{"formula": "atomic fluorine adsorbed as a layer on Rh(100)", "case": "cell cross-section 1.16 nm^2", "xc": "rev-vdW-DF2", "remark": "a forced packing, past saturation", "work function Φ at 18.9 nm⁻² [eV]": 8.34, "Bader net charge per adsorbed species (mean) at 18.9/nm² [e]": -0.45}
{"formula": "NH3 on RuAl(110) with mixed Al/Ru termination", "case": "cell cross-section 1.01 nm^2", "xc": "rev-vdW-DF2", "remark": "at best metastable in rev-vdW-DF2", "work function Φ at 6.9 nm⁻² [eV]": 2.53, "Bader net charge per adsorbed species (mean) at 6.9/nm² [e]": -0.04}
{"formula": "initially bare ZrN(100) after substitution of 9.5 N/nm² by O", "case": "0.84 nm^2 surface supercell", "xc": "RPBE//r2SCAN+rVV10", "work function [eV]": 3.43, "modification-induced work function change, ΔΦ [eV]": 1.30}